DFT results

With r²SCAN+rVV10//rev-vdW-DF2, we obtain for the (101) surface of Rh2Si (Pnma) (outer planes as cut: Si/Rh/Rh/Si at depths of 0.0/0.4/1.2/1.5 Å, axes: 5.5 × 3.9 × 7.4 Å) (remark: not checked against measurements) an E_surf (at mid-range chemical potentials) of 2.61 J/m^2.

Calculations on a free-standing (100) film of 6 cation layers cut from body-centred tetragonal (P42/mnm) GaN (indexed on a 5.5 × 5.5 × 3.2 Å cell, 2×1 cell, with 2 HF taken up on each face per 35 Å² cell) with LDA on r²SCAN+rVV10 geometries (remark: not checked against measurements) yield an E_surf (mean of both faces, relative to the crystal and free HF at 0 K) of -0.73 J/m^2, a relative energy (bulk P63mc wurtzite plus free HF at 0 K set to zero) of -8.1 meV per cation, an energy of the crystal that it was cut from relative to the bulk wurtzite (P63mc) phase of 124.9 meV per cation and a ΔE per adsorbed HF with respect to the clean film (negative when adsorption is favored) of -2.243 eV.

Calculations on a free-standing (-101) film of 8 cation layers cut from monoclinic (P21/c) Hf0.5Zr0.5O2 (Hf and Zr in alternate planes, with 3 × (O added as a peroxide) on each face per 35 Å² cell) with LDA on r²SCAN+rVV10 geometries (remark: not checked against measurements) yield an E_surf (mean of both faces, relative to the crystal and free O2 at 0 K) of 1.76 J/m^2, a ΔE vs. bulk m-phase (P21/c) and free O2 at 0 K of 481.1 meV per cation, a peroxide formation energy per added O, referenced to the clean slab and O2 (negative = exothermic) of 0.133 eV and an absolute vacuum-level difference between the two surfaces of 0.00 eV.

With one-shot HSE06 on r²SCAN+rVV10 orbitals and geometries, we obtain for an unsupported (001) thin film of I41/amd anatase TiO2 with a thickness of 6 metal-atom layers (2×2 cell, with 1 × (O replaced by 2 Cl) on each face per 57 Å² cell) (remark: not checked against measurements) an E_surf (mean of both faces, relative to the crystal and free HCl and H2O at 0 K) of 0.62 J/m^2, an energy of the exchange reaction between the bare film and HCl, evolving H2O, per O replaced by 2 Cl (negative if exothermic) of -1.648 eV and a change in ionization potential relative to the bare film (from the bulk VBM, averaged over both surfaces) of 1.33 eV.

With RPBE//rev-vdW-DF2, we obtain for the (211) facet of iridium (Fm-3m) (remark: not checked against measurements) an E_surf of 2.47 J/m^2.

Calculations on a freestanding ZrO2 membrane with (001) faces and 6 cation layers, derived from the polar oIII polymorph (Pca2_1) (polar axis c, with 1 × (NH2⁻ added on the positive face and H⁺ added on the negative face) per 27 Å² cell) with PBEsol on r²SCAN+rVV10 geometries (remark: not checked against measurements) yield an E_surf (mean of both faces, relative to the crystal and free NH3 at 0 K) of 1.32 J/m^2, a ΔE vs. bulk m-phase (P21/c) and free NH3 at 0 K of 417.6 meV per cation and an E(parent bulk) − E(monoclinic P21/c bulk) of 52.3 meV per cation.

With PBEsol on r²SCAN+rVV10 geometries, we obtain for a free-standing α-Ga2O3(11-20) slab (corundum, R-3c) with 5 cation layers (indexed on a 5.0 × 5.0 × 13.4 Å cell, bare) (remark: not checked against measurements) an E_surf (mean of both faces) of 1.45 J/m^2, an energy relative to the bulk β (C2/m) phase of 375.6 meV per cation, an energy of the crystal that it was cut from relative to the bulk β (C2/m) phase of 24.7 meV per cation and an absolute vacuum-level difference between the two surfaces of 0.01 eV.

With r²SCAN on r²SCAN+rVV10 geometries, we obtain for the 2-cation-layer free-standing (0001) slab of hexagonal wurtzite ZnO (P63mc) (2×2 cell, with 2 × (F⁻ added on the positive face and H⁺ added on the negative face) per 36 Å² cell) (remark: not checked against measurements) an E_surf (mean of both faces, relative to the crystal and free HF at 0 K) of 0.29 J/m^2 and a relative energy (bulk P63mc wurtzite plus free HF at 0 K set to zero) of 164.7 meV per cation.